At the HSE06 level, F in an interstitial position in C [Fd-3m, cubic] (neutral, 1 unpaired electron) (remark: from a small supercell, whose images affect the defect strongly; rough, as an atom is too loosely held to be harmonic) shows a k_stretch(F–C) for the nearest C of 42.5 eV/Å², a bond-stretching force constant between fluorine and its 2nd closest carbon atom of 10.8 eV/Å², a F–C bond-stretching force constant k (3rd closest C atom) of 15.2 eV/Å² and a radial spring constant between fluorine and the 4th to 5th closest carbon atoms of 14.4 eV/Å².